Simulation summary

At the r²SCAN level, KBeAs (C2/m) shows a net magnetic moment of 0.0 μB/atom.
According to HSE06+D3, KSb4F13 (I4/m) has a net magnetic moment of 0.0 μB/atom.
At the PBEsol level, HfSiTe (P4/nmm) shows a net magnetic moment of 0.0 μB/atom.
According to r²SCAN+D4, GaSe (P-6m2) has a net magnetic moment of 0.0 μB/atom.
According to HSE06, Na2Zn2AsP (P-6m2) has a net magnetic moment of 0.0 μB/atom.
At the r²SCAN level, La3InB (Pm-3m) shows a net magnetic moment of 0.0 μB/atom.
At the r²SCAN level, K2TcH9 (P-62m) shows a net magnetic moment of 0.0 μB/atom.
According to r²SCAN+rVV10, KAuBr2 (I-42m) has a net magnetic moment of 0.0 μB/atom.
According to rev-vdW-DF2, BaSrI2F2 (P4mm) has a net magnetic moment of 0.0 μB/atom.
According to r²SCAN+rVV10, ZrCoSn (P-62m) has a net magnetic moment of 0.0 μB/atom.
At the r²SCAN level, Ba3Ti2GeO9 (Cm) shows a net magnetic moment of 0.0 μB/atom.
At the r²SCAN+rVV10 level, LuZrSb (P4/nmm) shows a net magnetic moment of 0.0 μB/atom.
According to r²SCAN, CsTlO2 (I4/mcm) has a net magnetic moment of 0.0 μB/atom.
According to r²SCAN, SiS4 (I-42d) has a net magnetic moment of 0.0 μB/atom.
According to r²SCAN+rVV10, Cs2Ba(TeO3)2 (R-3m) has a net magnetic moment of 0.0 μB/atom.
At the PBEsol level, ScAgSb2 (P4/nmm) shows a net magnetic moment of 0.0 μB/atom.
According to HSE06+D3, Cd2SBr2 (R-3m) has a net magnetic moment of 0.0 μB/atom.
At the r²SCAN level, sodium antimony disulfide (NaSbS2) (Pm) shows a net magnetic moment of 0.0 μB/atom.
According to r²SCAN, LiAg2Ga (Fm-3m) has a net magnetic moment of 0.0 μB/atom.
At the HSE06 level, NaCl-type tin(II) sulfide shows a net magnetic moment of 0.0 μB/atom.
At the r²SCAN+rVV10 level, ordered PbZr0.5Ti0.5O3 (Cm) shows a net magnetic moment of 0.0 μB/atom.
At the r²SCAN level, YbHg2 (P6/mmm) shows a net magnetic moment of 0.0 μB/atom.
At the r²SCAN+rVV10 level, ordered Na0.5Li0.5BeF3 (C2/c) shows a net magnetic moment of 0.0 μB/atom.
At the r²SCAN level, Th2CuCH2 (Immm) shows a net magnetic moment of 0.0 μB/atom.
According to r²SCAN+rVV10, PbBi2Si2O8 (R-3m) has a net magnetic moment of 0.0 μB/atom.
At the r²SCAN level, Pb2MgMoO6 (R3) shows a net magnetic moment of 0.0 μB/atom.
According to r²SCAN, ScMo3C4 (Pm-3m) has a net magnetic moment of 0.0 μB/atom.
At the r²SCAN level, Ti3Ni16Ru4P6 (R3m) shows a net magnetic moment of 0.0 μB/atom.
According to rev-vdW-DF2, cadmium metagermanate ilmenite (R-3) has a net magnetic moment of 0.0 μB/atom.
According to r²SCAN, strontium stannate (SrSnO3) (R-3c) has a net magnetic moment of 0.0 μB/atom.
According to r²SCAN, KScH3 (Pm-3m) (remark: the magnetic order is undecided) has a net magnetic moment of 0.0 μB/atom.
According to r²SCAN, Mg3Pt3Sn2Ge (Imm2) has a net magnetic moment of 0.0 μB/atom.